PBEsol gives phosphorus occupying aluminum sites at a Σ7 (321)/[-111] symmetrical tilt boundary in NiAl with the CsCl structure (solute coverage 1.09 atoms/nm²) (remark: not checked against measurements) a segregation energy from the same sort of site in bulk NiAl (negative if bound) (most stable site) of -0.93 eV.